compound & space group & method & remark & net magnetization [Bohr magnetons per atom] \\
\hline
monoclinic ZnV$_2$O$_6$ & C2 & r2SCAN+U & - & 0.00 \\
tetragonal NaLiAl$_2$Te$_4$ & I-42m & HSEsol & - & 0.00 \\
ZrCuZn & P4122 & r²SCAN & - & 0.42 \\
tetragonal SmPd5Si & P4/mmm, no. 123 & PBE & 4f moments left out & 0.00 \\
calcite CaCO$_3$ & R-3c & r²SCAN & - & 0.00 \\
tetragonal Rb2PdI2Br4 & I4/mmm, no. 139 & r2SCAN+rVV10 & - & 0.00 \\
monoclinic Cr$_2$VF$_6$ & P2$_1$/c & r2SCAN+U & - & 0.56 \\
cubic Cs$_2$RbCeCl$_6$ & Fm-3m & r²SCAN & - & 0.10 \\